Computed values

compound & functional & electron band mass [mₑ] \\
\hline
cubic perovskite strontium hafnium oxide & optB88-vdW & 0.48 \\